Computed values

Q: What does r2SCAN+U give for SrCo3(P2O7)2 (P21/c)?
A: The K/G is 1.99, the longitudinal sound velocity is 6.43 km/s, the sound velocity v<sub>T</sub> (shear mode) is 3.53 km/s, the average sound speed v<sub>avg</sub> is 3.93 km/s, the Debye temperature T<sub>D</sub> is 517 K and the theoretical minimum κ<sub>L</sub> is 1.5 W/(m K).

Task: estimate the r2SCAN result for B1 Pt2 (Pnnm).
Answer: ε<sub>1</sub> at 633 nm 4.2 and imaginary dielectric function ε<sub>2</sub>(633 nm) 16

Task: estimate the r2SCAN result for Si4 Ti5 (Pnma).
Answer: calculated electronic band gap 0.0 eV

Q: What does r2SCAN+rVV10 shifted to the HSE06 gap give for Rb2Sn2SeS2 (C2/m)?
A: The refractive index in the long-wavelength limit is 2.85, the high-frequency relative permittivity is 8.15, the refractive index at a wavelength of 589 nm is 2.94, the Δn(λ → ∞) is 0.490, the birefringence value (Δn) at λ = 589 nm is 1.032 and the direct absorption edge (α = 1 μm⁻¹) is 1.10 eV.

Task: estimate the r2SCAN result for In2 S5 Sn2 (C2/m).
Answer: non-SOC r2SCAN band gap 0.50 eV

Q: What does r2SCAN give for Sr2Pt3AuGa4 (P-4m2)?
A: The ΔE<sub>f</sub> is -0.9 eV/atom.

Q: What does r2SCAN+rVV10 give for Br6 Ga1 K1 (P1)?
A: The m<sub>e</sub>* is 2.90 m0.

Q: What does r2SCAN give for Mn1 S6 Ti2 Tl2 (C2/m)?
A: The hole effective mass along b is 0.42 m0, the m<sub>h</sub>* (4° from a) is 0.77 m0 and the m<sub>h</sub> at 4° to the (001) plane normal is 2.5 m0.

Task: estimate the r2SCAN+rVV10 result for Br1 Cl2 Dy1 N1 Sm1 (C2/m) (remark: 4f levels left out).
Answer: calculated smallest direct gap 3.08 eV

Q: What does r2SCAN+rVV10 shifted to the HSE06 gap give for Cd1 K2 Rb2 Sb2 (R-3m)?
A: The refractive index for 589 nm light polarised normal to the c axis is 2.53 and the refractive index n<sub>c</sub> at 589 nm is 3.97.

Q: What does r2SCAN give for Cu3 Y3 Zn8 (Immm)?
A: The Y 4d projected DOS at the Fermi level (states/eV per Y atom) is 1.24, the Cu 3d projected DOS at the Fermi level (states/eV per Cu atom) is 0.10 and the Zn 3d projected DOS at the Fermi level (states/eV per Zn atom) is 0.012.

Task: estimate the r2SCAN result for Ca5 Ga6 Mg1 (Immm).
Answer: Bader partial charge averaged over Ca sites 1.30 e, Bader partial charge averaged over Mg sites 1.50 e and Bader partial charge averaged over Ga sites -1.33 e

Q: What does r2SCAN give for Y5Mg4Pd2 (Pbam)?
A: The average QTAIM atomic volume of Y is 21.0 Å^3, the average QTAIM atomic volume of Mg is 24.4 Å^3 and the average QTAIM atomic volume of Pd is 37.7 Å^3.

Task: estimate the r2SCAN+rVV10 result for C<sub>6</sub>H<sub>18</sub>B<sub>10</sub>O<sub>2</sub> (P-1).
Answer: Bader partial charge averaged over C sites -0.18 e, Bader partial charge averaged over H sites -0.27 e, Bader partial charge averaged over B sites 0.85 e and Bader partial charge averaged over O sites -1.32 e

Q: What does r2SCAN give for Cu2ZnSiSeS3 (Cm)?
A: The second-order elastic constant C<sub>46</sub> is -0.5 GPa.

Q: What does r2SCAN give for Na<sub>4</sub>Ga<sub>3</sub>Ge<sub>3</sub>O<sub>12</sub>(BH<sub>4</sub>) sodalite?
A: The bulk modulus is 53 GPa.

Q: What does r2SCAN give for Bi1 Mg7 (P-6m2)?
A: The resistivity × MFP, worst axis is 18.0 ×10⁻¹⁶ Ω m².

Q: What does r2SCAN give for Bi2 Rh3 S2 (I2<sub>1</sub>3)?
A: The mean atomic volume is 20 Å^3/atom.

Q: What does r2SCAN give for Sc5Zn2Sn (I4/mcm)?
A: The Fermi-level density of states is 0.46 per eV per atom.

Task: estimate the r2SCAN result for Al3 Ir1 Y2 (P6<sub>3</sub>/mmc).
Answer: ΔE<sub>f</sub> -0.8 eV/atom

Task: estimate the r2SCAN result for LaCoAl4 (Pmma).
Answer: average interband contribution to Im(ε) in the 800–2500 nm range 32

Q: What does r2SCAN give for La2 Mo2 N5 (P4/mmm)?
A: The La 5d projected DOS at the Fermi level (states/eV per La atom) is 0.089, the La 4f projected DOS at the Fermi level (states/eV per La atom) is 0.060, the Mo 4d projected DOS at the Fermi level (states/eV per Mo atom) is 0.57 and the N 2p projected DOS at the Fermi level (states/eV per N atom) is 0.099.

Task: estimate the r2SCAN+rVV10 result for C<sub>10</sub>H<sub>8</sub>N<sub>6</sub> (P2<sub>1</sub>/c).
Answer: electron effective mass m<sub>n</sub>* (density of states) 6.4 m0, N<sub>C</sub> (300 K) 4.1e+20 per cm³, energy separation to the next conduction band 0.00 eV, hole effective mass m<sub>h</sub>* 3.4 m0, m*<sub>DOS</sub>,h 5.2 m0 and N<sub>v</sub> at 300 K 3e+20 per cm³

Task: estimate the r2SCAN+rVV10 result for Ge1 Mn1 Se3 (P2<sub>1</sub>/m).
Answer: Mn 3d projected DOS at the Fermi level (states/eV per Mn atom) 0.52, Ge 4s projected DOS at the Fermi level (states/eV per Ge atom) 0.12, Ge 4p projected DOS at the Fermi level (states/eV per Ge atom) 0.099 and Se 4p projected DOS at the Fermi level (states/eV per Se atom) 0.41